Calculated properties

According to HSE06 on r2SCAN+rVV10 geometries, a freestanding (100)-oriented monoclinic ZrO2 (P21/c) thin film with a thickness of 6 cation layers (with 3 adsorbed H2O per face in a 28 Å² surface unit cell) (remark: not checked against measurements; some molecules are loosely bound and turn easily; sensitive to the arrangement of H; the k-mesh can miss a band edge) has an electron affinity E_vac − E_C (bulk E_C, avg. of both faces) of 2.11 eV.

At the r2SCAN+rVV10 level, a free-standing (101) film of 8 cation layers cut from polar orthorhombic (Pca21) Hf0.5Zr0.5O2 (polar axis c, Hf and Zr in alternate planes, with 1 × (O²⁻ added on the positive face and O²⁻ taken off on the negative face) per 37 Å² cell) (remark: not checked against measurements; it may have no barrier to the lower form; only metastable; the k-mesh can miss a band edge) shows an E_vac − E_CBM(bulk) at the positive polar face of 3.03 eV and a χ (bulk CBM, P⁻ surface) of 0.60 eV.

According to one-shot HSE06 on r2SCAN+rVV10 orbitals and geometries, a free-standing (011) film of 8 cation layers cut from polar orthorhombic (Pca21) HfO2 (polar axis c, with 5 H2O taken up on each face per 37 Å² cell) (remark: not checked against measurements; some molecules are loosely bound and turn easily; sensitive to the arrangement of H; the k-mesh can miss a band edge) has an E_vac − E_CBM(bulk) at the positive polar face of -0.51 eV and a χ (bulk CBM, P⁻ surface) of 1.99 eV.